Calculated properties

| compound | space group | system | functional | remark | result |
|---|---|---|---|---|---|
| monoclinic HfO2 | P21/c | interstitial B, charge -1, C1 symmetry, local vibrational mode: the only one, mainly a stretch of O-B | r2SCAN meta-GGA | its lab check passed, but had no case like this | ¹¹B→¹⁰B isotope shift of the harmonic frequency for the defect's B atom 33.4 1/cm; Δω_harm (¹⁶O → ¹⁸O at an O site 1.40 Å from the defect B) -21.9 1/cm |
| amorphous In-Ga mixed oxide with a molar In-to-Ga ratio of 1:1 | - | O atom (bonded to 1 In and 2 Ga; 3.10 Å from the defect) at interstitial H (charge +1; as a hydroxyl; nearest metals In at 2.7 Å, Ga at 2.7 Å, In at 2.7 Å, Ga at 2.8 Å and In at 2.9 Å) | r2SCAN meta-GGA | not checked against measurements; a learned potential made the glass; includes a lasting rearrangement of the glass; without the cell's charged background, about 0.2 eV higher per unit of positive charge; with the core hole its sign may differ | O 1s binding energy shift in the initial-state approximation, relative to the O mean in the pristine film -0.29 eV; O 1s binding energy shift in the initial-state approximation, relative to the same atom without the defect -0.34 eV |
| a-InGaZnO4 (cooling rate 270 K/ps) | - | Zn atom (bonded to 4 O; 3.92 Å from the defect) at an O vacancy (charge 0; the missing O was bonded to 2 In and 1 Ga; nearest metals Ga at 1.1 Å, In at 2.0 Å, In at 3.0 Å, Zn at 3.2 Å and In at 3.6 Å) | HSE06 on r²SCAN geometries | such values missed their lab check; a learned potential made the glass; includes a lasting rearrangement of the glass | C_Q(⁶⁷Zn) -13.4 MHz |
| clean Si-Co-Si trilayer-terminated CoSi2(111) | - | surface Co atom (bonded to 7 Si, and to Se of the adsorbate; 0.4 Å below the adsorbate-free surface's top heavy atom) beside intact adsorbed H2Se, θ = 0.91 nm⁻² | r²SCAN ΔSCF on r²SCAN+rVV10 geometries | its lab check passed, but had no case like this; at best metastable, as a reacted form is lower | binding energy offset of the cobalt 2p3/2 photoemission peak from the substrate's own peak -0.19 eV; Co 2p3/2 initial-state shift vs. the substrate line -0.01 eV; final-state component of the Co 2p3/2 CLS (referenced to the substrate line) -0.18 eV |